Calculated properties

Task: estimate the DFT-r2SCAN result for KAuH3 (space group I4/mmm).
Answer: Debye characteristic temperature from elastic data 208.3 K